First-principles data

Q: What does r²SCAN+rVV10 give for the reaction HCl(g) → Cl(surface) + 1/2 H2(g) on initially bare Ir(100), after adsorbing 0.9 Cl per nm² (1.18 nm² cell) (remark: this method missed its lab check)?
A: The mean reaction energy between zero coverage and this coverage is -1.39 eV.